First-principles data

single gas-phase pair of neutral Sb and Ir atoms, lowest-lying state found, central collision (b = 0), energy in the centre-of-mass frame by scalar-relativistic r2SCAN (remark: not checked against measurements; lacks spin-orbit coupling, which matters here) -> minimum internuclear distance at a collision energy of 1 eV 1.891 Å, minimum internuclear distance at a collision energy of 3 eV 1.832 Å, minimum internuclear distance at a collision energy of 10 eV 1.697 Å, minimum internuclear distance at a collision energy of 30 eV 1.513 Å, minimum internuclear distance at a collision energy of 100 eV 1.258 Å, minimum internuclear distance at a collision energy of 300 eV 1.008 Å
interstitial Au in amorphous Ru37Ta37N26, seeded in the largest open-volume sites and relaxed, site-averaged by r2SCAN meta-GGA (remark: a learned potential made the glass) -> QTAIM charge of Au at the equilibrium position -0.92 e, Bader volume of Au at its equilibrium site 20.2 Å3, Au magmom, relaxed site 0.0 Bohr magnetons, d_min(Au–X) at rest, X = any neighbouring atom 2.50 Å
unsaturated Si bond with three Si back-bonds near the SiO2/Si0.75Ge0.25(001) interface, Si0.75Ge0.25 being strained to Si, 0.8 Å into the Si0.75Ge0.25 from interface 2, total charge +1, reaction: Si-H + H in a bond of the channel → bare Si + H2 by r2SCAN + harmonic transition-state theory (remark: one path at one site in one model; the reactants have a lower arrangement; only H's modes are counted; no tunnelling; the same calculation in HSE06 missed its lab check) -> forward H/D kinetic isotope effect at 125 °C 2.0, forward H/D kinetic isotope effect at 400 °C 1.7
α-cristobalite SiO2(101) at a surface fluorine density of 4.9 nm⁻², top Si atom (originally bonded to 3 O and 1 F) carrying 1 OiPr (the surface has 1 F fewer), cell area 1.63 nm² by r2SCAN+rVV10 -> Bader charge q of the silicon atom 3.35 e, Q_Bader(ligands, total) -0.80 e, Si atom outward displacement 0.06 Å, length of the shortest bond between Si and a surface atom 1.62 Å, number of bonds still linking the Si atom to the surface 3
single gas-phase pair of neutral Sc and I atoms, zero of energy at infinitely separated atoms, lowest electronic state obtained by scalar-relativistic MP2 (remark: not checked against measurements) -> interaction energy ΔE_int at 0.25 Å 11318.3 eV, interaction energy ΔE_int at 0.3 Å 7312.4 eV, interaction energy ΔE_int at 0.35 Å 4938.5 eV, interaction energy ΔE_int at 0.4 Å 3473.6 eV, interaction energy ΔE_int at 0.5 Å 1888.4 eV, interaction energy ΔE_int at 0.6 Å 1061.8 eV
gaseous NS, name: nitrogen monosulfide by binary-encounter-Bethe (BEB) theory on Hartree-Fock orbitals with an ωB97M-V threshold (remark: not checked against measurements) -> total electron impact ionisation cross-section at 10 eV 0.0834 Å², total electron impact ionisation cross-section at 12 eV 0.258 Å², total electron impact ionisation cross-section at 15 eV 0.665 Å², total electron impact ionisation cross-section at 20 eV 1.67 Å², total electron impact ionisation cross-section at 30 eV 3.17 Å², total electron impact ionisation cross-section at 50 eV 4.39 Å²
atomic N on the Al-terminated Al3Ta(110) surface, 1.4 N atoms/nm², most stable site by r2SCAN+rVV10 on rescaled rev-vdW-DF2 geometries (remark: the same calculation in rev-vdW-DF2 missed its lab check on pure metals) -> adsorption energy of N relative to gas-phase NH3 − 3/2 H2 (negative = exothermic) 0.12 eV
HfZrO4 in Pc, Co on Hf's site, net spin 3 μB at charge -2 and 2 μB at charge -3 by r2SCAN meta-GGA -> ΔQ in the one-dimensional configuration coordinate diagram (-2/-3) 5.04 amu^½ Å, ΔR_max between charge states -2 and -3 0.55 Å
silicon (100)-(2×1) with a single bromine on each dimer atom, etch step (*Si)2(*SiBr)SiBr + H(g) → Si-H-Si, with the radical bridging the two atoms whose bond has parted (H• breaking the Si-Si back bond), cell area 1.18 nm² by HSE06-D3(BJ)//r2SCAN+rVV10 with a CCSD(T) cluster correction (remark: this method missed its lab check on barriers; semilocal DFT tends to lower or remove radicals' barriers; the saddle covers only a later part of the step) -> E_a from the initial state of the path 0.17 eV, transition-state energy relative to the separated reactants -0.28 eV
a-In-Zn-O (cation ratio In:Zn = 1:1), O atom (neighbours Zn at 2.04 Å (which has 5 O), In at 2.06 Å (5 O), In at 2.09 Å (5 O), Zn at 2.10 Å (5 O)), sample 4, generated by quenching, no defect introduced, smeared by 1 eV, energy axis anchored to the peak position measured for ZnO by r2SCAN with half a core hole (remark: such values missed their lab check; a learned potential made the glass) -> O K-edge absorption threshold (taken at a cross-section of 0.25 Mb) 531.52 eV, O K-edge XAS centroid (528–548 eV) 538.65 eV, 1st peak energy in O K-XANES (of 2 peaks) 535.5 eV, O K-edge photoabsorption peak location (no. 2 of 2) 541.7 eV
a-Si2N2O surface with 1.7 NH2 nm⁻², 3.4 OH nm⁻² and 3.4 NH nm⁻², tricarbonyl(trimethylenemethane)ruthenium adsorbed on a full inhibitor layer of (dimethylamino)trimethylsilane (bound by SiMe3(NMe2) + H* → SiC3H9* + C2H7N; 2.5 per nm²), less one molecule per cell,, 1.18 nm² slab cell, gas phase at 10 Pa by transition-state theory on r2SCAN+rVV10 (remark: not checked against measurements; one patch of a glass that a learned potential made; the slab has a lower form; with estimated vibrations) -> log10 of the equilibrium fractional coverage of the molecular (non-dissociated) precursor state at 250 °C, ignoring its reactions -8.4
the gas-phase dissociative electron attachment e⁻ + TiF4(PH3) → TiF3(PH3) + F⁻ by PBE0-D3(BJ)//ωB97X-D3(BJ) (remark: not checked against measurements) -> thermochemical threshold at 0 K 2.12 eV
hexafluoroacetylacetone (enol) adsorbed on TiN(111), with a full layer of O in the places of the next N, molecularly adsorbed at 1.08 per nm² by vdW-DF2 (remark: an idealized termination; a bond of the surface opens) -> length of the shortest adsorbate-to-surface O-Ti bond 1.92 Å
a-Al2SiO5, reaction Si-O + HF → Si-F + H-O of one molecule with one Si-O bond, one scissile bond (1.72 Å, chosen for a low TS), attacked Si center bound to 5 O, leaving-group O to 1 Si and 2 Al at 98° and 132° to the scissile bond by r2SCAN+rVV10 (remark: this method missed its lab check on reaction energies; a learned potential made the glass; the search is unsure in glasses with a metal; the molecule splits at another bond first) -> ΔE_r with respect to the isolated gas molecule and the empty glass host (exothermic if < 0) -0.59 eV
the gas-phase dissociation PdI⁺ → Pd + I⁺ by ωB97M-V//ωB97X-D3(BJ) (remark: not checked against measurements; includes a large, rough spin-orbit shift; a ground state's spin is unsure) -> dissociation energy at 0 K 3.56 eV
lone Co adatom on 1.5% biaxially compressed Ni(111) by transition-state theory on RPBE (remark: not checked against measurements; only a scale, as the barrier is under 3 kT) -> adatom hop rate per path along the easy diffusion direction at 100 °C 1.5e+11 s⁻¹, adatom hop rate per path along the easy diffusion direction at 250 °C 3.3e+11 s⁻¹, adatom hop rate per path along the easy diffusion direction at 400 °C 5.2e+11 s⁻¹